DFT results

Crystal & Case & Theory & Remark & Result \\
\hline
α-cristobalite SiO2(101) with 4.9 single silanols per nm² & etch step (*O)2SiF2 + CH2F2(g) → (*O)SiF3 + *OCH2F (CH2F2 breaking the Si-O back bond; once the site has reacted with 1 HF), 1.63 nm² cell & transition-state theory on r2SCAN+rVV10 & this method missed its lab check on barriers & log10 of the rate of crossing the barrier in s⁻¹ (from the gas at 1 Torr, per free site, 25 °C) -31.5; log10 of the rate of crossing the barrier in s⁻¹ (from the gas at 1 Torr, per free site, 250 °C) -17.4; log10 of the rate of crossing the barrier in s⁻¹ (from the gas at 1 Torr, per free site, 600 °C) -9.7; log10 of the rate constant of crossing the barrier in s⁻¹ (from the adsorbed state, 25 °C) -26.2; log10 of the rate constant of crossing the barrier in s⁻¹ (from the adsorbed state, 250 °C) -10.1; log10 of the rate constant of crossing the barrier in s⁻¹ (from the adsorbed state, 600 °C) -1.4 \\
otherwise hydrogen-covered silicon (001)-(2×1) surface with SB steps in the nonrebonded configuration & reaction GeH4(g) → GeH3* + H* (dissociative adsorption) at two neighbouring atoms of a step's edge (bare Si and bare Si), 4.73 nm² cell & transition-state theory on RPBE//r2SCAN+rVV10 & r2SCAN+rVV10 missed its lab check on barriers; a spin crossing wasn't calculated & log10 of the rate of crossing the barrier in s⁻¹ (from the gas at 1 Torr, per free site, 400 °C) -0.3; log10 of the rate of crossing the barrier in s⁻¹ (from the gas at 1 Torr, per free site, 600 °C) 0.4; log10 of the rate of crossing the barrier in s⁻¹ (from the gas at 1 Torr, per free site, 800 °C) 0.9; log10 of the rate of crossing the barrier in s⁻¹ (from the gas at 1 Torr, per free site, 1000 °C) 1.3 \\
clean Si(001)-2x1 & reaction SiH3Cl(g) → SiH2Cl* + H* (dissociative adsorption) at neighbouring atoms of two dimers in one row (bare Ge and bare Ge), 2.36 nm² cell & transition-state theory on HSE06-D3(BJ)//r2SCAN+rVV10 & r2SCAN+rVV10 missed its lab check on barriers; a state with two lone dangling bonds may have a lower, spin-polarized form & log10 of the rate of crossing the barrier in s⁻¹ (from the gas at 1 Torr, per free site, 400 °C) 1.1; log10 of the rate of crossing the barrier in s⁻¹ (from the gas at 1 Torr, per free site, 600 °C) 1.3; log10 of the rate of crossing the barrier in s⁻¹ (from the gas at 1 Torr, per free site, 800 °C) 1.4; log10 of the rate of crossing the barrier in s⁻¹ (from the gas at 1 Torr, per free site, 1000 °C) 1.6; log10 of the rate constant of crossing the barrier in s⁻¹ (from the adsorbed state, 400 °C) 7.6; log10 of the rate constant of crossing the barrier in s⁻¹ (from the adsorbed state, 600 °C) 8.5 \\
clean Ge(001)-2x1 & reaction H2O(g) → OH* + H* (dissociative adsorption) at the two atoms of one dimer (bare Ge and bare Ge), 2.56 nm² cell & transition-state theory on r2SCAN+rVV10 & this method missed its lab check on barriers & log10 of the rate of crossing the barrier in s⁻¹ (from the gas at 1 Torr, per free site, 300 °C) 1.4; log10 of the rate of crossing the barrier in s⁻¹ (from the gas at 1 Torr, per free site, 400 °C) 1.5; log10 of the rate of crossing the barrier in s⁻¹ (from the gas at 1 Torr, per free site, 500 °C) 1.6; log10 of the rate constant of crossing the barrier in s⁻¹ (from the adsorbed state, 300 °C) 6.4; log10 of the rate constant of crossing the barrier in s⁻¹ (from the adsorbed state, 400 °C) 7.2; log10 of the rate constant of crossing the barrier in s⁻¹ (from the adsorbed state, 500 °C) 7.9 \\